According to PBEsol, KV₂Br₆ (P3̄1m, No. 162) has a calculated electronic band gap of 0.0 eV.